First-principles data

TlBiTi2O6 (No. 160) was studied in r2SCAN meta-GGA, where its volume equals 13.0 Å³/atom.
Within r2SCAN+rVV10, MgNb2O4 (No. 51) is found to have a theoretical band gap of 1.50 eV.
WMoAlB2 (Cmcm) (spin-orbit: if heavy) was studied in the Boltzmann equation for a metal (on r2SCAN's electron-phonon coupling, with PBEsol's spin-orbit correction), where its ρph(300 K) from r2SCAN with any SOC correction equals 14.27 μΩ cm, its ρph(300 K) along the best-conducting direction (r2SCAN, SOC-corrected where applicable) equals 7.04 μΩ cm, its resistivity along the most resistive direction divided by that along the least resistive (r²SCAN, any spin-orbit correction included) equals 6.44, its electron λ_mfp (300 K, r2SCAN, any SOC correction applied) equals 9.0 nm, its Drude relaxation time at 300 K (r2SCAN, with any spin-orbit correction) equals 15.0 fs and its r2SCAN resistivity of a square wire of width 8 nm at 300 K, including any spin-orbit correction equals 12.1 μΩ cm.
Within r2SCAN meta-GGA, Cs2Na3InO4 (No. 14) is found to have a net magnetization of 0.00 μB/atom.
RbCuO2 (No. 63) (temperature: 300) was studied in r2SCAN+U, where its lattice thermal conductivity along the c axis at 300 K (BTE, r2SCAN+U) equals 12.64 W m-1 K-1.
Sc3Ru4Sn (No. 123) was studied in Meep, on r2SCAN, where its wire-grid polarizer extinction ratio at 365 nm equals 43.6 dB and its wire grid polarizer transmission (365 nm) equals 62 %.
Within r2SCAN meta-GGA, Ba2BiO4 (No. 139) is found to have a net magnetization of 0.00 μB/atom.
Within r2SCAN meta-GGA, potassium dithionate (No. 150) is found to have a modulus of elasticity in shear of 10 GPa and an elastic modulus of 24 GPa.
AgGaSi2P4 (No. 82) was studied in r2SCAN+rVV10, where its modulus of elasticity in shear equals 53 GPa and its elastic modulus equals 134 GPa.
Within r2SCAN meta-GGA, Y2IrO6 (No. 14) (remark: without LO-TO splitting) is found to have a maximum zone-center phonon frequency (no LO-TO splitting) of 719 1/cm.
Within r2SCANh, Ga5Si2As5 (P-421c) is found to have a theoretical band gap of 1.60 eV.
Within HSE06 hybrid DFT, MgVS2 (No. 166) is found to have a theoretical minimum direct band gap of 2.96 eV.
VSbO5 (No. 15) was studied in r2SCAN+rVV10, where its volume equals 14.1 Å³/atom.
The (111) facet of thallium hexachlorostannate (No. 225) was studied in r2SCAN meta-GGA, where its valence band maximum below the vacuum level equals 7.65 eV.
Within r2SCAN meta-GGA, the (001) facet of W3Si2 (No. 139) is found to have a vacuum work function of 4.56 eV.
Within r2SCAN meta-GGA, CdCrTe2 (I-42d) is found to have a volume of 32.8 Å³/atom.
Within r2SCAN+U, YNi2InO7 (No. 74) is found to have a crystallographic density Dx of 6.29 g/cm^3 and a formation energy ΔEcp relative to the most competing phases of 64 meV per atom.
RhPTe (No. 61) was studied in r2SCAN meta-GGA, where its crystallographic density Dx equals 7.61 g/cm^3, its formation energy ΔEcp relative to the most competing phases equals -5 meV per atom and its cohesive energy of the solid equals 4.31 eV atom⁻¹.
VS3 (P1) was studied in r2SCAN meta-GGA, where its crystallographic density Dx equals 2.75 g/cm^3, its formation energy ΔEcp relative to the most competing phases equals 41 meV per atom and its cohesive energy of the solid equals 4.15 eV atom⁻¹.
Within r2SCAN meta-GGA, Li3TaTe4 (P-43m) (temperature: 300) is found to have a r2SCAN Boltzmann-transport lattice thermal conductivity κl along the best-conducting direction at 300 K of 1.04 W m-1 K-1, a lattice contribution to the thermal conductivity at 300 K (directional average, single isotope per element, r2SCAN + BTE) of 1.04 W m-1 K-1, a proportion of the scattering of heat-conducting phonons due to four-phonon processes at 300 K with the r²SCAN meta-GGA of 46 %, a phonon mean free path at 50% cumulative lattice thermal conductivity at 300 K (BTE, r2SCAN) of 46.5 nm, a r2SCAN-BTE κl ∥ a at 300 K of 1.04 W m-1 K-1 and a b-axis lattice thermal conductivity at 300 K from the Boltzmann transport equation with r2SCAN of 1.04 W m-1 K-1.
In3Sn3ReSi2O9 (No. 160) was studied in r2SCANh, of the electrons alone, at long wavelengths, where its birefringence magnitude equals 0.006 and its index of refraction equals 2.346.
Within r2SCAN meta-GGA, monoclinic wolframite scandium niobate is found to have a volume of 11.6 Å³/atom.
Within HSE06 hybrid DFT, ScSbO4 (No. 65) is found to have a theoretical minimum direct band gap of 3.46 eV.
LaYCS (No. 160) (wavelength: 850, thickness: 600, diameter: 5, bias: 1.2, gap: HSE06, bands: hse06) was studied in AMSET (on HSE06's bands), where its μe in the photodiode equals 188.8 cm² V⁻¹ s⁻¹ and its hole mobility in the photodiode equals 45.9 cm² V⁻¹ s⁻¹.
YAl2C2 (P-3m1) was studied in r2SCAN meta-GGA, where its K0 equals 158 GPa.
half-Heusler TiNiGe (F-43m) was studied in DFT (PBEsol), where its net magnetization equals 0.00 μB/atom.
Ca3AsSe (No. 156) (spin-orbit: if heavy) was studied in r2SCAN meta-GGA, where its r2SCAN resistivity of a square wire of width 8 nm at 300 K, including any spin-orbit correction equals 140.4 μΩ cm.
Within r2SCAN meta-GGA, the (211) surface of In4AsSe3 (Pm-3m) is found to have a surface energy σ of 0.31 J/m2.
V2SiTe4 (No. 2) was studied in r2SCAN+rVV10, where its modulus of elasticity in shear equals 25 GPa and its elastic modulus equals 60 GPa.
Pt2Ga3Ge (Pnma) was studied in r2SCAN meta-GGA, where its net magnetization equals 0.00 μB/atom.
Within phonons at Γ and the response to a field (r2SCAN+rVV10), LuSc5Au6Sb8 (No. 82) (temperature: 600, bands: hse06, carriers: holes, doping: 19) is found to have a total (electronic + ionic) dielectric constant passed to AMSET of 37.8 and an effective polar-optical-phonon (POP) energy of 17 meV.
Within r2SCAN meta-GGA, aluminum diboride (No. 166) is found to have a K0 of 180 GPa. In the lab, AlB2 (P6/mmm) shows a bulk modulus of 170 GPa.